Crystal, Space group, Method, Remark, Formation energy referenced to the P-4m2 phases of Cs2MgCdP2 and Cs2MgCdAs2 [meV per atom]
Cs4Mg2Cd2AsP3, Fmm2, WC, doubtful: it includes the strain energy of another functional's geometry, 1.738